Simulation summary

Compound & Space group & Method & Remark & Result \\
\hline
LiDy2TaO6 & P21/c & HSE06 hybrid DFT & 4f levels left out & calculated Eg (direct) 5.89 eV \\
IrAsS3 & Pnma & HSE06+D3 & - & calculated Eg (direct) 1.32 eV; calculated band gap with SOC 1.25 eV; ρ_calc 6.90 g/cm^3; decomposition energy ΔEd (compound minus competing phases) 112 meV per atom \\